HSE06 gives Sc<sub>4</sub>P<sub>2</sub>SbAsO<sub>16</sub> (Immm) (-2.4% uniaxial strain along [010]) a calculated bandgap of 2.66 eV.

AM05 predicts that ScH<sub>3</sub> (R-3c) (at 10 GPa) has a calculated bandgap of 0.00 eV.

RS-DDH gives Rb2K2ZnP2 (R-3m) (+1.2% uniaxial strain along [1-100]) a calculated bandgap of 1.90 eV.

r2SCAN+SOC predicts that AgTeS<sub>2</sub> (Pmn2<sub>1</sub>) (-1% biaxial strain in the (010) plane) has a calculated bandgap of 0.00 eV.

PBEsol predicts that Zr<sub>5</sub>TaGe<sub>4</sub> (P4/m) (-2% biaxial strain in the (001) plane) has a calculated bandgap of 0.00 eV.

HISS predicts that Zr<sub>2</sub>Nb<sub>2</sub>B<sub>3</sub> (C2/m) has a calculated bandgap of 0.00 eV.

r2SCAN gives Zr<sub>3</sub>GeN (Cmcm) a calculated bandgap of 0.00 eV.

B1WC gives C<sub>2</sub>H<sub>6</sub>N<sub>10</sub>O<sub>2</sub> (P-1) (+1% biaxial strain in the (001) plane) a calculated bandgap of 4.71 eV.